DFT results

Crystal	Symmetry	Case	Theory	Remark	Result
InTe	No. 225	-	WC	-	electronic DOS in a window of about ±0.4 eV centered on the Fermi energy 0.456 states/eV per atom
BeHgS2	No. 122	(110) facet, 7.7 Å film	PBEsol+D3(BJ)	-	computed VBM–CBM gap 2.08 eV
Hf2N	No. 164	(11-20) facet, 14.4 Å film	v2-sregTM	-	electronic DOS in a window of about ±0.2 eV centered on the Fermi energy 0.682 states/eV per atom
Hf3Zr2C3N2	No. 1	-	r2SCAN meta-GGA	-	electronic DOS in a window of about ±0.4 eV centered on the Fermi energy 0.210 states/eV per atom
ScZr4Cu	No. 123	-	DFT (PBEsol)	-	mean atomic volume 20.6 Å^3/atom
Na3NbSe4	No. 217	(001) facet, 7.4 Å film	DFT (PBEsol)	-	conduction band minimum below the vacuum level 4.43 eV
Hf2Ni2Sn	P42/mnm	(100) surface, 10.5 Å film	DFT (PBEsol)	-	computed VBM–CBM gap 0.00 eV
HfZr3Fe4Cu2	No. 1	-	PET-OMat-S (machine-learned potential)	-	bulk modulus 139 GPa
IrGeSe	No. 4	(001) facet, 14.2 Å film	rev-vdW-DF2	doubtful: it includes the strain energy of another functional's geometry	surface energy 1.16 J/m^2
CaPb2Br6	C2/m	-	MS1	-	harmonic mean of the directional hole effective masses 1.613 m_e
FePd2Ni6	No. 12	-	HISS	-	total magnetic moment per atom 1.03 Bohr magnetons per atom
Sr2Au3Ga4Bi	No. 21	palladium incorporated on the gold sublattice (5-fold site), 1 in 9	r2SCAN meta-GGA	-	substitutional energy -0.24 eV
Rb2TeCl2Br4	No. 87	(101) facet, 18.3 Å film	SCAN+rVV10	doubtful: it includes the strain energy of another functional's geometry	surface energy 0.11 J/m^2
Sc8Sn2Se3S3	No. 12	-	PET-MAD-S 1.6 (machine-learned potential)	-	modulus of rigidity (Hill average) 43.27 GPa; Young's modulus (Voigt–Reuss–Hill average) 108.7 GPa; highest zone-center phonon frequency of the computed cell 284.2 cm⁻¹; E_mix (ref. Sc4SnSe3 and Sc4SnS3, both Cmmm) 12.69 meV/atom; Poisson's ratio (Voigt–Reuss–Hill average) 0.256; speed of sound (longitudinal, polycrystalline) 5.318 km s⁻¹
HfB12	Fm-3m	C substituting for B, 8.33% C	r2SCAN+SOC	-	electronic DOS in a window of about ±0.4 eV centered on the Fermi energy 0.111 states/eV per atom
RhCu5	No. 12	(010) facet, 3.6 Å film	HSE06 hybrid DFT	-	work function Φ 4.66 eV
Hf4MoGe3	No. 15	silicon incorporated on the germanium sublattice (next to 2 Ge and 8 Hf), 1 in 12	r2SCAN meta-GGA	-	substitutional energy -0.38 eV
RbGeFBr2	No. 11	neutral vacant fluorine site, 40-atom cell	r2SCAN meta-GGA	-	net spin magnetic moment per cell 1 μB; largest atomic spin magnetic moment 0.379 μB
CdZn2S3	No. 160	(11-20) facet, 7.8 Å film	HSE06 hybrid DFT	-	computed VBM–CBM gap 3.28 eV
UNi2P2	No. 139	zinc incorporated on the nickel sublattice, 1 in 10	r2SCAN meta-GGA	-	electronic DOS in a window of about ±0.4 eV centered on the Fermi energy 0.816 states/eV per atom; spin polarization P close to the Fermi level 19.58 %; net spin magnetic moment per cell 12.98 μB; largest atomic spin magnetic moment 2.191 μB
Ba4PdCuZn2	No. 187	lithium incorporated on the zinc sublattice (next to 3 Pd), 1 in 8	r2SCAN meta-GGA	-	electronic DOS in a window of about ±0.4 eV centered on the Fermi energy 0.837 states/eV per atom
CdAt2	R-3m	-	rVV10	-	harmonic mean of the directional hole effective masses 1.442 m_e; modulus of rigidity (Hill average) 8.28 GPa; Young's modulus (Voigt–Reuss–Hill average) 21.90 GPa; C11 38.81 GPa; C12 16.75 GPa
B5N4As	No. 44	zinc incorporated on the boron sublattice (next to 3 N), 1 in 25	HSE06 hybrid DFT	doubtful: the cell isn't fully relaxed	electronic DOS in a window of about ±0.4 eV centered on the Fermi energy 0.031 states/eV per atom
Zr4GaN3	No. 194	-	r2SCAN+rVV10	-	electronic DOS in a window of about ±0.4 eV centered on the Fermi energy 0.259 states/eV per atom
V2NiCu	P4/mmm	(110) surface, 7.0 Å film	r2SCAN+rVV10	-	work function Φ 4.34 eV
Ta4Nb2VC7	R3m	-	r2SCAN+SOC	-	electronic DOS in a window of about ±0.4 eV centered on the Fermi energy 0.362 states/eV per atom
LiScRhSb	F-43m	neutral Sb vacancy, 64-atom cell	DFT (PBEsol)	doubtful: the moment doesn't fit the electron count, so bands are partly filled on this k-mesh	net spin magnetic moment per cell 1.23 μB; largest atomic spin magnetic moment 0.047 μB
SrCoAsO6	P312	(11-20) surface, 7.3 Å film	r2SCAN meta-GGA	-	conduction band minimum below the vacuum level 6.32 eV
Pd2InAl	-	slab cut parallel to the (110) plane, about 9 Å thick	DFT-LDA	-	electronic DOS in a window of about ±0.2 eV centered on the Fermi energy 0.364 states/eV per atom
Sc4RhCu2Ga	No. 166	-	SG4	-	electronic DOS in a window of about ±0.2 eV centered on the Fermi energy 0.653 states/eV per atom
ZrTiN	No. 59	-	HSE06 hybrid DFT	-	electronic DOS in a window of about ±0.2 eV centered on the Fermi energy 0.483 states/eV per atom
IrB2	No. 59	-	HSE06 hybrid DFT	doubtful: it includes the strain energy of another functional's geometry	formation energy -0.15 eV/atom